Computed values

tetragonal YSi2 by PET-MAD-S 1.6 (machine-learned potential) -> bulk modulus K 84 GPa
YScSb (No. 139) by r2SCAN -> bulk modulus K 74 GPa
FeCo2Ni (No. 139) by EAM (force field) -> bulk modulus K 162 GPa
Nb3TaTi4 (P4/mmm), on the lattice of Nb3TaMo4 by r2SCAN -> bulk modulus K 162 GPa
B2PSb (No. 122) by HSE06 -> bulk modulus K 140 GPa
CrMn2Ir (Fm-3m) by PBEsol (remark: doubtful: the cell is unstable against strain in DFT) -> bulk modulus K 183 GPa
Ba2PdSe (R-3m) by LDA -> bulk modulus K 41 GPa
MnAg3 (No. 139) by MACE-MPA-0 (machine-learned potential) (remark: not the ground state) -> bulk modulus K 88 GPa
Rb2Li2ZrS4 (No. 21) by PET-MAD-S 1.6+D3(BJ) (machine-learned potential) -> bulk modulus K 20 GPa
HfZr2Ru4Ge2Si2 (No. 71), in the HfZr2Ni4Ge2Si2 lattice by r2SCAN -> bulk modulus K 288 GPa
Ag3AsSe4 (No. 215) by PET-MAD-S 1.6 (machine-learned potential) -> bulk modulus K 48 GPa
RuNi3Cu2 (No. 156) by PET-OMat-S (machine-learned potential) -> bulk modulus K 191 GPa
InAl2As3 (Imm2) by SevenNet-0+D3(BJ) (machine-learned potential) -> bulk modulus K 63 GPa
MgTaAg6 (P4/mmm) by SevenNet-0 (machine-learned potential) -> bulk modulus K 93 GPa
Ba3GeO (No. 221), in the Ba3SnO lattice by r2SCAN -> bulk modulus K 33 GPa
VW7 (No. 123) by HSE06 -> bulk modulus K 316 GPa